Simulation summary

The etch step (*Si)2(*SiCl)SiCl + HCl(g) → (*Si)2SiCl2 + *SiHCl (HCl breaking the Si-Si dimer bond) on Si(100) 2×1 with both atoms of every dimer bearing one Cl (simulation cell with a 1.18 nm² cross-section parallel to the surface) was studied in RPBE//r²SCAN+rVV10 (remark: r2SCAN+rVV10 missed its lab check on barriers; a lower path may exist), where its intrinsic activation energy (relative to the adsorbed reactant) equals 2.27 eV, its TS energy relative to separated reactants equals 2.32 eV, its reverse activation barrier, Ea,rev equals 1.48 eV and its effective activation energy Ea,eff (largest uphill climb from any state to a later one) equals 2.32 eV.
The etch step (*O)2Si(OH)2 + H2O(g) + H2O(g) → (*O)Si(OH)3 + *OH + H2O(g) (H2O breaking the Si-O back bond, with a second H2O as the proton's relay) on α-quartz SiO2(0001) surface with 9.7 geminal OH groups per nm² (computational cell spanning 1.44 nm² in the surface plane) was studied in RPBE//r²SCAN+rVV10 (remark: r2SCAN+rVV10 missed its lab check on barriers), where its energy barrier from the adsorbed reactants to the transition state equals 2.42 eV, its barrier height relative to the separated reactants equals 2.01 eV and its reverse activation energy relative to the adsorbed products equals 0.79 eV.